Computed values

With transition-state theory with Eckart tunneling on PBE0-D3(BJ)//ωB97X-D3(BJ), we obtain for the gas-phase abstraction Ir(MeCp)(chd) + NH2 → Ir(cyclo[C(CH2)CHCHCHCH])(chd) + NH3 (chd: 1,3-cyclohexadiene) (remark: not checked against measurements) a base-10 logarithm of the limiting high-pressure rate constant k_∞ in cm³ molecule⁻¹ s⁻¹ at 100 °C of -15.0, a base-10 logarithm of the limiting high-pressure rate constant k_∞ in cm³ molecule⁻¹ s⁻¹ at 200 °C of -14.8, a base-10 logarithm of the limiting high-pressure rate constant k_∞ in cm³ molecule⁻¹ s⁻¹ at 300 °C of -14.6 and a base-10 logarithm of the limiting high-pressure rate constant k_∞ in cm³ molecule⁻¹ s⁻¹ at 400 °C of -14.4.
Calculations on the gas-phase protolysis WF6 + HI → WF5I + HF with transition-state theory with Eckart tunneling on ωB97M-V//ωB97X-D3(BJ) (remark: this method missed its lab check on rates; part of the path wasn't followed, so the barrier may be higher) yield a base-10 logarithm of the limiting high-pressure rate constant k_∞ in cm³ molecule⁻¹ s⁻¹ at 100 °C of -31.1, a base-10 logarithm of the limiting high-pressure rate constant k_∞ in cm³ molecule⁻¹ s⁻¹ at 200 °C of -27.2, a base-10 logarithm of the limiting high-pressure rate constant k_∞ in cm³ molecule⁻¹ s⁻¹ at 300 °C of -24.6 and a base-10 logarithm of the limiting high-pressure rate constant k_∞ in cm³ molecule⁻¹ s⁻¹ at 400 °C of -22.8.
With transition-state theory with Eckart tunneling on PW6B95-D3(BJ)//ωB97X-D3(BJ), we obtain for the gas-phase reaction Al(CH3CH(CH3)O)(CH3)2 + Si(OH)3(Si(OH)3) → Al(Si(OH)3)(CH3)2 + Si(OH)3(OCH(CH3)2) (second reactant: a molecular model of an oxygen vacancy, which is an Si-Si bond; surface modeled: silica) (remark: not checked against measurements; the pair has a much lower bound form, so the molecule may stay on the site instead; another of the model's groups binds in the highest saddle, which may lie too low; overstated, as the saddle lies below the reactants) a base-10 logarithm of the limiting high-pressure rate constant k_∞ in cm³ molecule⁻¹ s⁻¹ at 100 °C of -13.9, a base-10 logarithm of the limiting high-pressure rate constant k_∞ in cm³ molecule⁻¹ s⁻¹ at 200 °C of -14.8, a base-10 logarithm of the limiting high-pressure rate constant k_∞ in cm³ molecule⁻¹ s⁻¹ at 300 °C of -15.3 and a base-10 logarithm of the limiting high-pressure rate constant k_∞ in cm³ molecule⁻¹ s⁻¹ at 400 °C of -15.7.
With transition-state theory with Eckart tunneling on ωB97M-V//ωB97X-D3(BJ), we obtain for the gas-phase silylation reaction BBr3 + Si2H6 → BBr2SiH3 + SiH3Br (remark: not checked against measurements) a base-10 logarithm of the limiting high-pressure rate constant k_∞ in cm³ molecule⁻¹ s⁻¹ at 100 °C of -33.7, a base-10 logarithm of the limiting high-pressure rate constant k_∞ in cm³ molecule⁻¹ s⁻¹ at 200 °C of -29.8, a base-10 logarithm of the limiting high-pressure rate constant k_∞ in cm³ molecule⁻¹ s⁻¹ at 300 °C of -27.1 and a base-10 logarithm of the limiting high-pressure rate constant k_∞ in cm³ molecule⁻¹ s⁻¹ at 400 °C of -25.3.
Calculations on the gas-phase reaction SiCl(CH3)3 + Si(OSiH3)3 → Si(CH3)3 + SiCl(OSiH3)3 (second reactant: a molecular model of an E′ centre, which is a threefold Si with an unpaired electron; surface modeled: silica) with transition-state theory with Eckart tunneling on PW6B95-D3(BJ)//ωB97X-D3(BJ) (remark: not checked against measurements) yield a base-10 logarithm of the limiting high-pressure rate constant k_∞ in cm³ molecule⁻¹ s⁻¹ at 100 °C of -23.8, a base-10 logarithm of the limiting high-pressure rate constant k_∞ in cm³ molecule⁻¹ s⁻¹ at 200 °C of -22.2, a base-10 logarithm of the limiting high-pressure rate constant k_∞ in cm³ molecule⁻¹ s⁻¹ at 300 °C of -21.1 and a base-10 logarithm of the limiting high-pressure rate constant k_∞ in cm³ molecule⁻¹ s⁻¹ at 400 °C of -20.3.
Calculations on the vapor-phase conversion of TiF4 and AlH3 into TiHF3 and AlH2F by exchange of ligands with transition-state theory with Eckart tunneling on PW6B95-D3(BJ)//ωB97X-D3(BJ) (remark: not checked against measurements; in ωB97M-V at 300 °C it's limited by collisions, so only an upper bound; overstated, as the saddle lies below the reactants) yield a base-10 logarithm of the limiting high-pressure rate constant k_∞ in cm³ molecule⁻¹ s⁻¹ at 100 °C of -9.5, a base-10 logarithm of the limiting high-pressure rate constant k_∞ in cm³ molecule⁻¹ s⁻¹ at 200 °C of -9.4, a base-10 logarithm of the limiting high-pressure rate constant k_∞ in cm³ molecule⁻¹ s⁻¹ at 300 °C of -9.4 and a base-10 logarithm of the limiting high-pressure rate constant k_∞ in cm³ molecule⁻¹ s⁻¹ at 400 °C of -9.3.
With transition-state theory with Eckart tunneling on PBE0-D3(BJ)//ωB97X-D3(BJ), we obtain for the gas-phase protolysis Pt(acac)2 + HI → Pt(acac)I + Hacac (Hacac: acetylacetone (enol), acac: acetylacetonate) (remark: the same calculation in ωB97M-V missed its lab check on rates) a base-10 logarithm of the limiting high-pressure rate constant k_∞ in cm³ molecule⁻¹ s⁻¹ at 100 °C of -26.1, a base-10 logarithm of the limiting high-pressure rate constant k_∞ in cm³ molecule⁻¹ s⁻¹ at 200 °C of -23.3, a base-10 logarithm of the limiting high-pressure rate constant k_∞ in cm³ molecule⁻¹ s⁻¹ at 300 °C of -21.6 and a base-10 logarithm of the limiting high-pressure rate constant k_∞ in cm³ molecule⁻¹ s⁻¹ at 400 °C of -20.3.
Calculations on the vapor-phase conversion of BBr3 and AlCl3 into BBr2Cl and AlBrCl2 by exchange of ligands with transition-state theory with Eckart tunneling on CCSD(T)//ωB97X-D3(BJ) (remark: not checked against measurements; overstated, as the saddle lies below the reactants; its basis overbinds saddles with such heavy atoms, so the barrier is probably too low) yield a base-10 logarithm of the limiting high-pressure rate constant k_∞ in cm³ molecule⁻¹ s⁻¹ at 100 °C of -12.3, a base-10 logarithm of the limiting high-pressure rate constant k_∞ in cm³ molecule⁻¹ s⁻¹ at 200 °C of -12.8, a base-10 logarithm of the limiting high-pressure rate constant k_∞ in cm³ molecule⁻¹ s⁻¹ at 300 °C of -13.2 and a base-10 logarithm of the limiting high-pressure rate constant k_∞ in cm³ molecule⁻¹ s⁻¹ at 400 °C of -13.4.
With transition-state theory with Eckart tunneling on PBE0-D3(BJ)//ωB97X-D3(BJ), we obtain for the gas-phase silylation TiF4 + SiH2Cl2 → Ti(SiHCl2)F3 + HF (remark: not checked against measurements) a base-10 logarithm of the limiting high-pressure rate constant k_∞ in cm³ molecule⁻¹ s⁻¹ at 100 °C of -41.6, a base-10 logarithm of the limiting high-pressure rate constant k_∞ in cm³ molecule⁻¹ s⁻¹ at 200 °C of -35.7, a base-10 logarithm of the limiting high-pressure rate constant k_∞ in cm³ molecule⁻¹ s⁻¹ at 300 °C of -31.9 and a base-10 logarithm of the limiting high-pressure rate constant k_∞ in cm³ molecule⁻¹ s⁻¹ at 400 °C of -29.1.
Calculations on the gas-phase addition MoO2I2 + H2 → Mo(OH)2I2 with transition-state theory with Eckart tunneling on PBE0-D3(BJ)//ωB97X-D3(BJ) (remark: not checked against measurements; needs a change of spin, so may be far slower; may be far slower at low pressure; a path in another spin may be far faster) yield a log10(k_∞/cm³ molecule⁻¹ s⁻¹) at 100 °C on the singlet surface of -38.0, a log10(k_∞/cm³ molecule⁻¹ s⁻¹) at 200 °C on the singlet surface of -33.7, a log10(k_∞/cm³ molecule⁻¹ s⁻¹) at 300 °C on the singlet surface of -30.2 and a log10(k_∞/cm³ molecule⁻¹ s⁻¹) at 400 °C on the singlet surface of -27.7.
With transition-state theory with Eckart tunneling on r2SCAN-D4//ωB97X-D3(BJ), we obtain for the bimolecular metathesis of gaseous Si(CH3)3(N(CH3)2) and SiH2Cl2 to gaseous SiCl(CH3)2(N(CH3)2) and SiH2ClCH3 (remark: not checked against measurements) a base-10 logarithm of the limiting high-pressure rate constant k_∞ in cm³ molecule⁻¹ s⁻¹ at 100 °C of -41.6, a base-10 logarithm of the limiting high-pressure rate constant k_∞ in cm³ molecule⁻¹ s⁻¹ at 200 °C of -36.1, a base-10 logarithm of the limiting high-pressure rate constant k_∞ in cm³ molecule⁻¹ s⁻¹ at 300 °C of -32.5 and a base-10 logarithm of the limiting high-pressure rate constant k_∞ in cm³ molecule⁻¹ s⁻¹ at 400 °C of -30.0.
With transition-state theory with Eckart tunneling on r2SCAN-D4//ωB97X-D3(BJ), we obtain for the gas-phase oxidative addition Rh(acac)(cod) + HCl → RhH(acac)(cod)Cl (acac: acetylacetonate, cod: 1,5-cyclooctadiene) (remark: the same calculation in ωB97M-V missed its lab check on rates; may be far slower at low pressure) a base-10 logarithm of the limiting high-pressure rate constant k_∞ in cm³ molecule⁻¹ s⁻¹ at 100 °C of -17.7, a base-10 logarithm of the limiting high-pressure rate constant k_∞ in cm³ molecule⁻¹ s⁻¹ at 200 °C of -16.8, a base-10 logarithm of the limiting high-pressure rate constant k_∞ in cm³ molecule⁻¹ s⁻¹ at 300 °C of -16.1 and a base-10 logarithm of the limiting high-pressure rate constant k_∞ in cm³ molecule⁻¹ s⁻¹ at 400 °C of -15.7.